Computed values

We ran PET-OMat-S (machine-learned potential) on S1 Sc2 (P4/nmm) (biaxially strained by -0.75% in the (100) plane) and found that its volume per atom is 20.7 Å³/atom.

We ran HSE06 on Pd1 Rb2 S1 Se1 (C2/m) and found that its volume per atom is 28.2 Å³/atom.

When Ag1 Ba1 Na1 Se4 V1 (I-4) is calculated with GGA-PBEsol (remark: without LO-TO splitting), the top zone-centre optical mode is 324 cm⁻¹.

When Fe3 Ga1 Zn2 (P6/mmm) is calculated with HSE06 (remark: not the ground state), the calculated E_gap is 0.00 eV.

We ran r²SCAN on Br4 In1 Rb1 Tl2 (P2/m) (remark: without LO-TO splitting) and found that its top zone-centre optical mode is 96 cm⁻¹.

When Mo2GaC MAX phase (+2% [1-100] uniaxial strain) is calculated with AM05, the calculated E_gap is 0.00 eV. In experiments on unstrained Mo2GaC (MAX phase, P63/mmc), the band gap is 0 eV (a metal, no gap).

We ran GGA-PBEsol on Ba2 Cl1 Lu1 O3 (P4/nmm) and found that its C13 is 41.02 GPa, its C33 is 105.2 GPa, its C44 is 27.00 GPa, its isotropic Poisson ratio (VRH) is 0.285, its vL (polycrystal) is 4.301 km s⁻¹ and its transverse elastic wave velocity in the polycrystal is 2.358 km s⁻¹.

When ordered Sn0.4Si0.2Ge0.4 (Imm2) is calculated with SevenNet-l3i5 (machine-learned potential), the E_form is 0.06 eV/atom.

We ran GGA-PBEsol on As1 Ga3 N2 (P3m1) (+2% biaxial strain parallel to (10-10), zero out-of-plane strain) (remark: without LO-TO splitting) and found that its top zone-centre optical mode is 604 cm⁻¹.

We ran DD-RSH-CAM on CaMgTe2 (Cmcm) and found that its calculated E_gap is 2.58 eV.

We ran HSE06 on C1 Cr1 Fe2 Sn1 (P4/mmm) (+3% [001] uniaxial strain) and found that its calculated E_gap is 0.00 eV.

When C3 Cr2 Ta2 (C2/m) (+3% biaxial strain parallel to (010), zero out-of-plane strain) is calculated with SevenNet-l3i5 (machine-learned potential) (remark: without LO-TO splitting), the top zone-centre optical mode is 640 cm⁻¹.

We ran optB88-vdW on Ba1 Pd1 Zn2 (R-3m) and found that its C13 is 31.05 GPa, its C33 is 85.63 GPa, its C44 is 15.57 GPa, its isotropic Poisson ratio (VRH) is 0.340, its vL (polycrystal) is 3.621 km s⁻¹ and its transverse elastic wave velocity in the polycrystal is 1.785 km s⁻¹.

When BaCaBi2O4I2 (Amm2) (+2% biaxial strain in the (001) plane) is calculated with SevenNet-0 (machine-learned potential), the energy difference ΔE with respect to the unstrained lattice is 5.679 meV atom⁻¹ and the mean in-plane stress σ∥ (positive = tensile) is 1.838 GPa.

When Mo3 N6 Ti1 Zr2 (P312) is calculated with PET-OMat-S (machine-learned potential), the E_form is -0.94 eV/atom.

When Cu1 Li2 (I4/mmm) (with the lattice vectors of Ag2Cu) is calculated with r²SCAN, the mean nearest-neighbour distance is 2.604 Å and the mean distance between the lithium site and the 12 closest atoms is 2.860 Å.